| Formula | Space group | System | Method | Result |
|---|---|---|---|---|
| CsBrF | I4/mmm | -0.75% biaxial strain in the (001) plane | PET-OMAD-S (machine-learned potential) | strain energy E_s 0.407 meV per atom; average in-plane stress (tensile positive) -0.292 GPa |
| Ba2O6SnTi | No. 123 | - | PBEsol | lattice constant a 4.061 angstrom; c-axis lattice parameter 8.081 angstrom; density ρ 6.693 g/cc; ⟨d_NN⟩ 2.161 angstrom; shortest center-to-vertex distance in the Ti coordination polyhedron 1.939 angstrom; longest Ti–neighbour distance in the first coordination sphere 2.031 angstrom |